[HSE06 on r²SCAN geometries] Si (Fd-3m), Co on Si's site at the perfect 60° dislocation, Burgers vector 1/2⟨110⟩, line along ⟨110⟩, glide plane (111), core structure: glide set, with a 5/7 ring and its core atoms paired along the line, one defect per 15.4 Å of line (remark: not checked against measurements): equilibrium charge state q at the dislocation core for EF = E_VBM + Eg/2 = 0.00 e, most stable charge state in the bulk with the Fermi level at mid-gap = -1 e, ε(+1/0) − E_VBM in the bulk = 0.19 eV, ε(0/-1) − E_VBM in the bulk = 0.50 eV, ε(-1/-2) − E_VBM in the bulk = 0.93 eV
[HSE06 on r²SCAN geometries] SiC (silicon carbide) (F4̄3m), interstitial N at the core of the 90° Shockley partial dislocation with Si core atoms, Burgers vector 1/6⟨112⟩, line along ⟨110⟩, glide plane (111), core structure: glide set, with the double-period reconstruction, one defect per 12.3 Å of line (remark: not checked against measurements): equilibrium charge state q at the dislocation core for EF = E_VBM + Eg/2 = 1 e, most stable charge state in the bulk with the Fermi level at mid-gap = 1 e, +2/+1 charge-state transition energy at the dislocation core, referenced to the bulk valence band edge = 0.70 eV, +1/0 charge-state transition energy at the dislocation core, referenced to the bulk valence band edge = 1.92 eV, 0/-1 charge-state transition energy at the dislocation core, referenced to the bulk valence band edge = 2.08 eV, ε(+3/+1) − E_VBM in the bulk = 0.87 eV